Computed values

r2SCAN predicts that Na4PbO4 [P-1] has a root-mean-square displacement of sodium atoms along a at 298 K of 0.118 angstrom, a √⟨u_b²⟩ of Na at 298 K of 0.119 angstrom, an rms vibrational amplitude of sodium in the c direction at 298 K of 0.118 angstrom, a root-mean-square displacement of lead atoms along a at 298 K of 0.089 angstrom, a √⟨u_b²⟩ of Pb at 298 K of 0.089 angstrom and an rms vibrational amplitude of lead in the c direction at 298 K of 0.092 angstrom.